DFT results

Calculations on O on N's site next to Zr on Al's site in wurtzite AlN (P63mc) (charge +1, spin 1/2, about Cs symmetry, nucleus: Al with 4 N at 1.87 to 1.90 Å, 3.3 Å from the atom with the most spin) with DFT-HSE06 (remark: the isotropic part lacks core polarization) yield a principal ²⁷Al hyperfine value (smallest in size) of 17.5 MHz, a principal ²⁷Al hyperfine value (middle in size) of 18.2 MHz and a principal ²⁷Al hyperfine value (largest in size) of 22.3 MHz.